First-principles data

PuO2Cl2 [Pnma] / r2SCAN / conduction-band density-of-states effective mass: 20 m_e / N_c at 300 K: 2.2e+21 per cm³ / energy distance to the next-lowest conduction band with the same spin orientation: 0.00 eV / opposite-spin CB edge relative to the overall CB minimum: 0.26 eV / hole effective mass: 5.0 m_e / valence band DOS mass: 4.3 m_e
RhBiSb [P21/c] / r2SCAN / Sb 5s PDOS per atom integrated over occupied states: 1.7 / occupied Sb 5s band center relative to the Fermi level: -9.50 eV / Sb 5p PDOS per atom integrated over occupied states: 3.2 / occupied Sb 5p band center relative to the Fermi level: -3.22 eV